Simulation summary

| crystal | symmetry | theory | remark | heat of formation [eV/atom] |
|---|---|---|---|---|
| BaMg2AuZn | I4mm | PET-OMat-S (machine-learned potential) | - | -0.40 |
| Na$_{2}$ThP$_{2}$ | P$\bar{3}$m1 | r2SCAN-L | doubtful: it includes the strain energy of another functional's geometry | -1.04 |
| Mg$_{8}$Au$_{3}$Bi$_{2}$ | Cmmm | HSE06 hybrid DFT | doubtful: it includes the strain energy of another functional's geometry | -0.41 |
| HfTa5Mo6 | Immm | r2SCAN meta-GGA | - | -0.15 |
| ScPt2Si | Cmcm | SevenNet-0 (machine-learned potential) | - | -1.16 |
| Mg2AgInS4 | I-42m | PET-OMat-S (machine-learned potential) | - | -0.93 |
| RbScTe$_{2}$ | R$\bar{3}$m | PET-OMat-S (machine-learned potential) | - | -1.24 |
| RuCoCuAl | F$\bar{4}$3m | HSE06 hybrid DFT | doubtful: it includes the strain energy of another functional's geometry | -0.15 |
| FePd$_{2}$Ni$_{5}$ | I4/mmm | HSE06 hybrid DFT | doubtful: it includes the strain energy of another functional's geometry | -0.15 |
| LaPdNiGe$_{2}$ | P4/nmm | GGA-PBEsol | - | -0.84 |
| Zr$_{2}$GaSe$_{3}$S | C2/m | r2SCAN meta-GGA | doubtful: it includes the strain energy of another functional's geometry | -1.30 |
| ordered Cd$_{0.25}$Mg$_{0.125}$Zn$_{0.625}$Te | Cm | DFT-LDA | doubtful: it includes the strain energy of another functional's geometry | -0.41 |